At the MACE-MPA-0 (machine-learned potential) level, Ga<sub>7</sub>P<sub>3</sub>As<sub>4</sub> (No. 160) (remark: without LO-TO splitting) shows a highest-frequency Γ mode without LO–TO splitting of 353 cm-1.
At the DFT (PBEsol) level, Fe8GaGe2 (Immm) (remark: doubtful: it relaxed to a cell whose proportions differ from the given one's by over 8%) shows a total magnetic moment per atom of 1.55 μB/atom.
At the hybrid DFT (HSE06) level, Zn3InAlTe6 (R3) shows a volume of 31.5 Å³/atom.
At the vdW-DF3-opt2 level, Sr<sub>3</sub>Ca<sub>5</sub>Ni<sub>2</sub>S<sub>12</sub> (No. 155) shows a hole eff. mass (directional harmonic avg.) of 0.670 m₀.
According to vdW-DF-cx+SOC, USb<sub>2</sub> (No. 129) has a total magnetic moment per atom of 0.00 μB/atom.
At the MS-B86bl level, ZrAuSb (No. 62) shows a calculated energy band gap of 0.00 eV.
At the MACE-MPA-0 (machine-learned potential) level, CuCN<sub>2</sub> (No. 166) (uniaxially strained by -4.5% along [0001], zero transverse strain) shows an energy relative to the unstrained structure of 20.23 meV/atom and a longitudinal stress in uniaxial tension (+) or compression (−) of -14.94 GPa.
At the r2SCAN+rVV10 level, V<sub>10</sub>Ru (No. 12) shows a volume of 13.1 Å³/atom.
According to DFT (PBEsol), Na<sub>2</sub>SrBe<sub>2</sub>F<sub>8</sub> (No. 166) (shear strain of +1.2% between the [11-20] and [1-100] directions) has a shear stress σ<sub>s</sub> of 0.204 GPa.
According to DFT-LDA, C<sub>6</sub>Al<sub>2</sub>Cl<sub>10</sub>N<sub>2</sub>S<sub>4</sub> (No. 2) (at 2 GPa) has a CBM effective mass of 1.66 m₀.
At the HSE06+BSE level, α-PbO2-type SnO<sub>2</sub> (No. 60) shows a R(589 nm) of 12.40 % and a refractive index n (λ = 589 nm) of 2.087. As measured, SnO2 (tetragonal, P42/mnm) has a refractive index of 1.997 (293 K).
At the DFT (PBEsol) level, Cr<sub>2</sub>Cu<sub>5</sub>Ni (No. 139) shows an aggregate shear-wave velocity V<sub>S</sub> of 2.683 km s⁻¹ and a θ<sub>D</sub> from the mean sound velocity of 392.2 K.
At the DFT (PBEsol) level, D019 Fe<sub>3</sub>Ga ((0001) in-plane biaxial strain of +3%, no out-of-plane cell relaxation) shows a mean in-plane stress σ<sub>∥</sub> (positive = tensile) of 11.12 GPa.
According to DFT (PBEsol), Li<sub>2</sub>InAlS<sub>2</sub>TeSe (No. 1) has a volume of 24.0 Å³/atom.
At the r2SCAN+rVV10 level, NbSe<sub>2</sub> (No. 194) shows a N(E) within ~0.4 eV of E<sub>F</sub> of 0.605 states/eV per atom.
At the GFN1-xTB (tight binding) level, PtS (P42/m) (+2.25% shear strain between [100] and [001]) shows a CBM effective mass of 0.48 m₀.
According to DFT (r2SCAN), Na2PbI4 (Imma) (Imma order with 62% unlike pairs) has a volume of 38.6 Å³/atom.
According to DFT (r2SCAN), Cu3Ag3In2 (R-3m) (remark: doubtful: the k-mesh, or the interpolation on it, may be too coarse) has a N(E) within ~0.2 eV of E<sub>F</sub> of 0.295 states/eV per atom.
According to B3LYP, Pb<sub>5</sub>SnSe<sub>6</sub> (No. 164) has a calculated energy band gap of 1.05 eV.
According to vdW-DF3-opt2, CsHg (No. 221) has an E<sub>f</sub> of -0.25 eV atom⁻¹.
At the MEAM (force field) level, Mn<sub>3</sub>Co<sub>2</sub>Ni<sub>7</sub> (No. 47) (uniaxial strain ∥ [100]: -1.5%) shows an energy relative to the unstrained structure of 1.073 meV/atom and a longitudinal stress in uniaxial tension (+) or compression (−) of -2.006 GPa.
At the SCAN level, ZrMnGe (No. 139) (uniaxial strain ∥ [001]: +0.75%) (remark: doubtful) shows a volume of 16.5 Å³/atom.
At the PET-MAD-S 1.6 (machine-learned potential) level, Sn<sub>8</sub>GePb<sub>7</sub> (No. 81) ((110) biaxial strain, ε = -0.8%) shows a volume of 37.0 Å³/atom.
At the r2SCAN+D3(BJ) level, W2S2SeTe (P3m1) (-3% biaxial strain in the (0001) plane) shows an a of 3.188 Å, a lattice parameter c of 13.11 Å, a ρ<sub>calc</sub> of 9.189 g/cm³, a ⟨d<sub>NN</sub>⟩ of 2.467 Å, a minimum distance from Te to its nearest neighbors of 2.695 Å and a maximum distance from Te to its first-shell neighbors of 2.695 Å.
At the GLLB-SC level, NaLiZnTe<sub>2</sub> (No. 156) ((0001) biaxial strain, ε = -1.5%) shows a calculated smallest direct gap of 1.858 eV.
According to hybrid DFT (HSE06), Sn<sub>3</sub>Pb<sub>3</sub>Se<sub>5</sub>Te (No. 99) (remark: doubtful: it includes the strain energy of another functional's geometry) has an E<sub>f</sub> of -0.46 eV atom⁻¹.
According to HSE06+D3, SbOCl (P4/nmm) has a photon energy at which the absorption coefficient reaches 10 μm⁻¹ of 4.410 eV, a R(589 nm) of 17.45 %, a refractive index n (λ = 589 nm) of 2.435, an extinction coefficient at 589 nm of 0.000, a refractive index n (λ = 193 nm) of 2.812 and an extinction coefficient at 193 nm of 1.513.
According to r2SCAN-L, WMn2Ge (P4/mmm) (+2.25% biaxial strain in the (001) plane) has a volume of 13.1 Å³/atom.
At the vdW-DF-cx level, NiCu3Al (I4mm) (at 2.5 GPa) shows a calculated energy band gap of 0.00 eV.
According to hybrid DFT (HSE06), K<sub>2</sub>Cu<sub>2</sub>TiSe<sub>4</sub> (No. 21) (remark: doubtful: two programs disagree under PBEsol) has a b of 13.42 Å.
According to mBEEF, In4NP2Sb (P3m1) has a N(E) within ~0.2 eV of E<sub>F</sub> of 0.108 states/eV per atom.
According to MACE-MPA-0 (machine-learned potential), In<sub>2</sub>CuVS<sub>4</sub> (No. 38) (remark: doubtful: it relaxed to a cell whose proportions differ from the given one's by over 8%) has a lowest zone-center optical phonon frequency (negative if imaginary) of 39.72 cm-1.